Crystal & Symmetry & System & Functional & Result & measured \\
\hline
tetragonal GaMn$_{3}$ & - & +1% uniaxial strain parallel to [001] & LDA & net spin moment 0.47 μB/atom & unstrained GaMn3 (D0_22, I4/mmm): saturation moment per atom 0.1 μB \\
AlHfInZr & P4mm, tetragonal & - & MS2 & density of states N(E) averaged over approximately E$_{F}$ ± 0.2 eV 0.696 states/eV per atom; Fermi-surface average of v$_{F}$ 4.054 10⁵ m/s & - \\